Simulation summary

[r²SCAN+rVV10] (OH + H)/AlN(101̄0) (one Al-OH bond per top Al, one N-H bond per top N), surface O atom (bonded to H and Al, and to Hf of the adsorbate; donating an H bond to O; level with the adsorbate-free surface's top heavy atom) beside the adsorbed product of the step O-H* + Hf(NMe2)4 → O-Hf(NMe2)3* + HNMe2, coverage = 1.08/nm2 (remark: the surface is metastable, as it has a lower form; the product may have lower forms): interatomic distance between bonded O and H atoms = 0.97 Å, interatomic distance between bonded O and Al atoms = 1.75 Å, O(surface)-Hf(adsorbate) bond distance = 2.36 Å, length of the hydrogen bond donated to oxygen, measured between H and the acceptor = 1.97 Å
[ωB97M-V/SMD//B3LYP-D4] aqueous cleavage of the Si-O bond of Si(OH)-O at a bridgehead of the cage Si(OSiH2O)3SiH (a cluster model of SiO2) by HF with H3O⁺, 3 additional explicit water molecules, 1 M preassociated etchant, alternative associative pathway, not the lowest path found (remark: this method missed its lab check): free energy of activation ΔG_act (25 °C, max. rise from reactants or any prior minimum) = 77.5 kJ mol⁻¹
[transition-state theory on RPBE//r²SCAN+rVV10] OH-functionalized silicon (111) with a single Si-OH bond at each outermost atom, etch step (*Si)3Si(OH) + HBr(g) → (*Si)3SiBr + H2O(g) (HBr replacing OH), simulation cell of 1.15 nm² (remark: r2SCAN+rVV10 missed its lab check on barriers; a higher saddle may lie on the way; the saddle covers only a later part of the step): log10(r/s⁻¹) for barrier crossing per vacant site from the gas at 1 Torr and 25 °C = -13.4, log10(r/s⁻¹) for barrier crossing per vacant site from the gas at 1 Torr and 250 °C = -7.1, log10(r/s⁻¹) for barrier crossing per vacant site from the gas at 1 Torr and 600 °C = -3.7
[PBE0-D3(BJ)/SMD//B3LYP-D4] the aqueous cleavage of the Si-Si bond of Si(GeH3)(SiH3)(OH)-SiH3 (a cluster model of SiGe) by HF2⁻, 3 further explicit waters, etchant at 1 mol/L, associative path (remark: this method missed its lab check; the change with temperature is unreliable; rough, as its top isn't a saddle): per-bond log10 TST rate (rate in s⁻¹) for 1 M etchant at T = 80 °C = -0.4
[hybrid DFT (HSE06)] monoclinic HfO₂, O monovacancy (V(O)), 3-fold Hf-coordinated O site, mean distance 2.08 Å, total magnetic moment 1 μB for q = +1 and 0 μB for q = 0, metastable configuration for q = 0 (remark: such energies were too low in their lab check): Eem^vert (e⁻ capture, initial q = +1) = 0.60 eV, vertical absorption energy for exciting an electron from the defect at charge 0 to the conduction band = 2.68 eV
[hybrid DFT (HSE06)] C (Fd-3m), H on C's site, neutral, 1 unpaired electron, H relaxed off the site (remark: its small supercell probably lowers the symmetry; from a small supercell, whose images affect the defect strongly): smallest eigenvalue of the on-site force-constant matrix of H = 5.6 eV/Å², H self-force constant in the principal direction of intermediate stiffness = 6.3 eV/Å², on-site force constant of H along the stiffest direction = 33.0 eV/Å²
[HSE06 + Boltzmann transport with a constant mean free path] Sr4In2N (I41/amd), r2SCAN structure (remark: not checked against measurements): three-axis average of the transverse orbital MR at a field-mean free path product of 100 T nm = 2.9 %, three-axis average of the transverse orbital MR at a field-mean free path product of 1000 T nm = 72 %, three-axis-averaged longitudinal orbital magnetoresistance at Bλ = 100 T·nm = 0.58 %, three-axis-averaged longitudinal orbital magnetoresistance at Bλ = 1000 T·nm = 4.2 %
[optB88-vdW//rev-vdW-DF2] dissociation step *Al(C₂H₅)₃ → *Al(C₂H₅)₂ + *C₂H₅ on the (111) facet of Al₃Sc terminated by both Al and Sc (remark: the same calculation in rev-vdW-DF2 missed its lab check): ETS − EIS, with the adsorbed reactant as initial state = 0.21 eV, ETS − E(gas-phase reactant) = -1.27 eV
[detailed balance with unit sticking on optB88-vdW//rev-vdW-DF2] CH₃CH(CH₃)NH₂ adsorbed on the Si-terminated CoSi₂(111) surface (remark: the same calculation in rev-vdW-DF2 missed its lab check on binding energies): log10(k_des/s⁻¹) at 200 °C = 4.5, log10(k_des/s⁻¹) at 300 °C = 6.6, log10(k_des/s⁻¹) at 400 °C = 8.0
[ωB97M-V/SMD//B3LYP-D4 with 12 explicit outer waters] [BiF₂(H₂O)₅]⁺(aq) + F⁻(aq) ⇌ [BiF₃(H₂O)₄](aq) + H₂O (remark: this method missed its lab check; the method's mean absolute error on like measurements is 1.8 log units): log10 of the complex formation constant at 25 °C = 3.0, ΔrG⦵(25 °C) = -17.3 kJ mol⁻¹
[LAK on r²SCAN geometries] amorphous mixed oxide of indium, gallium and zinc in the atomic proportions 2:3:1, O atom (neighbours Ga at 1.81 Å (which has 3 O), Ga at 1.86 Å (4 O), In at 2.23 Å (6 O); 3.09 Å from the defect) at an O vacancy (charge +1; the missing O was bonded to 2 In and 2 Ga; nearest metals Ga at 1.9 Å, In at 2.0 Å, In at 2.6 Å, Ga at 2.7 Å and Zn at 3.0 Å) (remark: not checked against measurements; a learned potential made the glass; this form is never the stable one in HSE06): isotropic component of the ¹⁷O hyperfine tensor = -58.0 MHz, principal ¹⁷O hyperfine coupling constant of smallest magnitude = -41.7 MHz, oxygen-17 principal hyperfine parameter A of intermediate magnitude = -42.1 MHz, ¹⁷O hyperfine principal value (largest in magnitude) = -90.2 MHz
[PBEsol on r²SCAN+rVV10 geometries] unsupported ultrathin film of rutile-phase GeO₂ (P42/mnm) consisting of 6 cation planes parallel to (110), clean surface (remark: not checked against measurements): specific surface energy (mean of both faces) = 1.03 J m⁻², total energy referenced to the bulk rutile structure (space group P42/mnm) = 191.3 meV per cation, magnitude of the vacuum-level step across the film = 0.00 eV
[HISS + transition-state theory with a kT/h prefactor] Si4O5N2 on Si(001), Si dangling bond (backed by three Si, a centre of the Pb family) near the interface, 0.9 Å into the Si from interface 1, total charge 0, reaction: Si-H → bare Si + H on a nearby anion (remark: one path at one site in one model; the bonds that change differ from those named; the same calculation in HSE06 missed its lab check): log10 kf (kf in s⁻¹, ZPE-corrected) at 125 °C = -14.0, log10 kf (kf in s⁻¹, ZPE-corrected) at 400 °C = -2.8, log10 of the backward rate constant in s⁻¹, including ZPE correction, at 125 °C = 1.6, log10 of the backward rate constant in s⁻¹, including ZPE correction, at 400 °C = 6.5
[scalar-relativistic CCSD(T)] isolated neutral B–Xe diatomic system, lowest electronic state found, classical scattering, repulsive part of the potential, vs. center-of-mass energy (remark: not checked against measurements; less sure, as one determinant describes the pair poorly): elastic momentum-transfer cross section Qm at 300 eV = 1.65 Å², elastic momentum-transfer cross section Qm at 1000 eV = 0.738 Å², elastic momentum-transfer cross section Qm at 3000 eV = 0.307 Å²
[DFT-PBEsol] 3C-SiC, N diffusing interstitially, path: the lowest for long-range travel, charge 0 (remark: a rival form or path lies close; not checked against measurements): lowest principal component of the activation elastic dipole tensor, transition state minus the orientation average of the ground state (positive if the crystal expands) = -19.7 eV, ΔP2 (ΔP1 ≤ ΔP2 ≤ ΔP3), principal values of the saddle-point elastic dipole minus the orientation-averaged ground-state dipole, positive = expansive = -4.0 eV, largest principal value of the saddle-point elastic dipole tensor relative to the orientationally averaged ground-state dipole tensor (positive for lattice expansion) = 10.2 eV
[DFT-PBEsol] polar orthorhombic Hf₀.₅Zr₀.₅O₂ (space group 29) with a cation-site Ge fraction of 6.25%, at zero stress, one Hf₁₅Zr₁₅Ge₂O₆₄ SQS realization, spatially uniform switching, roles of polar and spacer layers exchanged (remark: not checked against measurements; another path to the same state is lower): polarization switching barrier = 53.7 meV per formula unit